Simulation summary

| Crystal | Space group | Case | Theory | Remark | Result |
|---|---|---|---|---|---|
| HfAu4Ga | Cmmm | (100) surface, 9.8 Å film | HSE12s | - | work function 4.92 eV |
| orthorhombic TaAsSe | Immm | - | DFT-r2SCAN | - | volume 18.9 Å³/atom |
| trigonal RuRh3Co2 | P3m1 | - | DFT-PBEsol | - | transverse speed of sound in a polycrystal 3.313 km/s; elastic Debye temperature 473.7 K |
| orthorhombic NiSn2 (0 1 0) surface | Pnma | 4.0 Å thick | r²SCAN+rVV10 | doubtful | density of states within about 0.2 eV of the Fermi level 0.732 states/eV per atom |
| trigonal ZrNbCGe | P-3m1 | - | DFT-PBEsol | - | elastic constant C33 287.4 GPa; elastic constant C44 144.6 GPa; Poisson's ratio (Hill average) 0.257; longitudinal speed of sound in a polycrystal 6.558 km/s; transverse speed of sound in a polycrystal 3.752 km/s; elastic Debye temperature 502.6 K |
| triclinic La6P3As2Bi | P-1 | - | DFT-HSE06 | - | calculated gap between filled and empty levels 0.000 eV |
| trigonal HfZr2Co3 | P-3m1 | - | DFT-PBEsol | doubtful | density of states within about 0.4 eV of the Fermi level 0.999 states/eV per atom; spin polarisation near the Fermi level -2.84 % |
| tetragonal La5Ag3 (1 1 0) surface | P4/mmm | 13.3 Å thick | HSEsol | doubtful: it includes the strain energy of another functional's geometry | surface energy 0.80 J/m2 |